Simulation summary

Crystal	Case	Method	Remark	Result
(Al, Sb) co-doped rutile TiO2 with 1 Al and 1 Sb on Ti sites in 8 formula units	lowest-energy ordering found, stress-free Imm2 structure, ideal rutile setting with a ≤ b, clamped single-domain response at 0 K	LDA	the same calculation in r2SCAN+rVV10 missed its lab check; functionals disagree on whether it's polar; undoped rutile TiO2 comes out much too soft	mean zero-frequency dielectric permittivity ε(0) 101; static dielectric constant ε0 in the a direction 101; static dielectric constant along b 101; static k value in the c direction 101
gaseous PdCp(NH2)⁺	doublet, cation of: amido(cyclopentadienyl)palladium	ωB97X-D3(BJ)	-	vibrational zero-point energy 2.961 eV